A15 Mo3Ir, Zn dopant on an Ir site, 1 out of 8 / DFT-r2SCAN / density of states N(E) averaged over approximately EF ± 0.4 eV 0.969 states/eV per atom
Fe3Al in I4/mmm, tetragonal, Ga dopant on an Al site, 1 out of 8 / DFT-r2SCAN / density of states N(E) averaged over approximately EF ± 0.4 eV 0.716 states/eV per atom / spin polarization near EF -47.24 % / total magnetization of the cell 55.27 μ_B / max. atomic spin moment ms 2.533 μ_B
Ba2Au5As3 in P-4m2, tetragonal, neutral Au monovacancy (site 4 of 4), calculated in a cell of 30 atoms / DFT-r2SCAN / density of states N(E) averaged over approximately EF ± 0.4 eV 0.255 states/eV per atom
Au3Ag5In4 in P3m1, trigonal, neutral Ag monovacancy (next to 9 Ag and 3 In), calculated in a cell of 48 atoms / DFT-PBEsol / density of states N(E) averaged over approximately EF ± 0.4 eV 0.295 states/eV per atom
RuCu3Al6 in P3m1, trigonal, neutral Cu monovacancy (site 3 of 3), calculated in a cell of 40 atoms / DFT-PBEsol / density of states N(E) averaged over approximately EF ± 0.4 eV 0.241 states/eV per atom
NiAgCu2In2 in P3m1, Cd substituting for Ag, 1 in 6 / DFT-PBEsol / density of states N(E) averaged over approximately EF ± 0.4 eV 0.332 states/eV per atom
RuRh3Al4 in Pmmm, orthorhombic / MS0 / density of states N(E) averaged over approximately EF ± 0.4 eV 0.168 states/eV per atom
Sr3In11 in C2/m / v2-sregTM / density of states N(E) averaged over approximately EF ± 0.4 eV 0.384 states/eV per atom
Cu2Al3 in P-3m1, Zr substituting for Cu, 1 in 18 / vdW-DF2 / density of states N(E) averaged over approximately EF ± 0.4 eV 0.318 states/eV per atom
SrPt2GaGe in P4/nmm, tetragonal, neutral Sr monovacancy, calculated in a cell of 30 atoms / DFT-r2SCAN / density of states N(E) averaged over approximately EF ± 0.4 eV 0.524 states/eV per atom
La5Si3O in Fmmm, S substituting for O, 1 in 4 / DFT-PBEsol (remark: doubtful: the cells may differ in a second way, such as a distortion that only some of them made, so their differences needn't come from the stated change) / density of states N(E) averaged over approximately EF ± 0.4 eV 0.785 states/eV per atom
La3Ni7Cu2 in C2/m, monoclinic, Co dopant on a Ni site (6-fold site), 1 out of 21 / r²SCAN+rVV10 / density of states N(E) averaged over approximately EF ± 0.4 eV 0.673 states/eV per atom
CaMnFeGe2 in I-4m2, tetragonal, neutral Ge on the Fe site, calculated in a cell of 25 atoms / DFT-PBEsol / density of states N(E) averaged over approximately EF ± 0.4 eV 0.613 states/eV per atom / spin polarization near EF -17.25 % / total magnetization of the cell 15.6 μ_B / max. atomic spin moment ms 2.333 μ_B
ordered Hf0.2Zr0.2Ti0.6N in R3m, rhombohedral, neutral Ti on the Hf site, calculated in a cell of 40 atoms / r²SCAN+D3(BJ)-ATM+SOC / density of states N(E) averaged over approximately EF ± 0.4 eV 0.395 states/eV per atom
Ta2WAl in P4/mmm, tetragonal, neutral Ta on the Al site, calculated in a cell of 32 atoms / HSE12s / density of states N(E) averaged over approximately EF ± 0.4 eV 0.449 states/eV per atom
Ta6CoSn2 in P31m, trigonal, Pb dopant on a Sn site, 1 out of 6 / rev-vdW-DF2 / density of states N(E) averaged over approximately EF ± 0.4 eV 0.660 states/eV per atom
MgSn5 in P-62m, hexagonal, neutral Sn monovacancy (next to 2 Mg and 10 Sn), calculated in a cell of 36 atoms / DFT-HSE06 (remark: doubtful) / density of states N(E) averaged over approximately EF ± 0.4 eV 0.444 states/eV per atom
Ti2CoPd in Cmmm, orthorhombic / DFT-HSE06 / density of states N(E) averaged over approximately EF ± 0.4 eV 0.778 states/eV per atom
MgSc2TaN4 in P2/m, monoclinic, W dopant on a Ta site, 1 out of 4 / DFT-HSE06 / density of states N(E) averaged over approximately EF ± 0.4 eV 0.137 states/eV per atom
Ti4NbAl5 in Cm, monoclinic, neutral Nb self-interstitial, calculated in a cell of 30 atoms / r²SCAN+D3(BJ)-ATM (remark: doubtful: a label or description may not fit the structure that was computed) / density of states N(E) averaged over approximately EF ± 0.4 eV 0.689 states/eV per atom
YScSe2 in R-3m, Te substituting for Se, 1 in 14 / DFT-PBEsol / density of states N(E) averaged over approximately EF ± 0.4 eV 0.546 states/eV per atom
TiTaCo3Cu in R3m, rhombohedral, neutral Ti monovacancy, calculated in a cell of 24 atoms / DFT-PBEsol / density of states N(E) averaged over approximately EF ± 0.4 eV 1.290 states/eV per atom / spin polarization near EF -14.69 % / total magnetization of the cell 3.854 μ_B / max. atomic spin moment ms 0.678 μ_B
La4IrSe2S in P2/m, monoclinic, Te dopant on a Se site (site 2 of 2), 1 out of 8 / DFT-PBEsol / density of states N(E) averaged over approximately EF ± 0.4 eV 0.693 states/eV per atom
Mn2CoSn in F-43m, cubic, Fe dopant on a Sn site, 12.5% Fe substitution / DFT-r2SCAN (remark: doubtful: the run may have ended in a false, metastable or unconverged electronic or spin state) / density of states N(E) averaged over approximately EF ± 0.4 eV 0.468 states/eV per atom / spin polarization near EF -25.96 % / total magnetization of the cell 75.86 μ_B / max. atomic spin moment ms 3.973 μ_B
LaY3Ni14 in R3m, rhombohedral / r²SCAN+rVV10 / density of states N(E) averaged over approximately EF ± 0.4 eV 0.836 states/eV per atom / spin polarization near EF -35.28 % / max. atomic spin moment ms 0.484 μ_B
Sn3Ge3Si in Cm, monoclinic, neutral H in an interstitial position, calculated in a cell of 42 atoms / DFT-PBEsol / density of states N(E) averaged over approximately EF ± 0.4 eV 0.155 states/eV per atom
Mg3IrZn8 in P3m1, Ag substituting for Mg (next to 4 Mg and 12 Zn), 1 in 9 / MS-B86bl / density of states N(E) averaged over approximately EF ± 0.4 eV 0.239 states/eV per atom
A15 Nb3Al in Pm-3n / MS0 / density of states N(E) averaged over approximately EF ± 0.4 eV 1.208 states/eV per atom
La6CoZn2 in P-62m, hexagonal, neutral Co self-interstitial, calculated in a cell of 27 atoms / BEEF-vdW / density of states N(E) averaged over approximately EF ± 0.4 eV 1.195 states/eV per atom
BaAgF6 in C2/m, monoclinic / DFT-r2SCAN / density of states N(E) averaged over approximately EF ± 0.4 eV 0.403 states/eV per atom
Sc3ZrPd12 in P4/mmm, tetragonal / DFT-r2SCAN / density of states N(E) averaged over approximately EF ± 0.4 eV 0.528 states/eV per atom
MgFe6P4 in P-6m2, hexagonal, Zn dopant on a Fe site (11-fold site), 8.33% Zn substitution / DFT-r2SCAN (remark: doubtful) / density of states N(E) averaged over approximately EF ± 0.4 eV 0.545 states/eV per atom / spin polarization near EF -14.67 % / total magnetization of the cell 7.619 μ_B / max. atomic spin moment ms 2.572 μ_B